HSE06 predicts that Sn_ad on free-standing ML 2H-MoSe2 (remark: such sites, shapes and spins missed their lab check) has an elevation of the tin atom above the sheet's outer plane of atoms with charge +1 of 2.24 Å, a Bader charge on Sn (q = +1) of 0.70 e, a net magnetic moment from spin at q = 0 of 2 μB, a nearest-neighbor distance of the Sn atom (to Se) in the 0 charge state of 2.68 Å, an elevation of the tin atom above the sheet's outer plane of atoms with charge 0 of 2.65 Å and a Bader charge on Sn (q = 0) of 0.23 e.